r²SCAN gives the In2Te (01-12) surface (P-3m1) a WF of 3.72 eV.
r²SCAN gives the (100) surface of Zr5AlPb2 (I4/mcm) a WF of 4.06 eV.
r²SCAN gives the Ag3SnTe3 (0001) surface (R-3) a WF of 4.68 eV.
r2SCAN+rVV10 predicts that the (041) surface of TiTe5 (Cmcm) has a WF of 4.66 eV.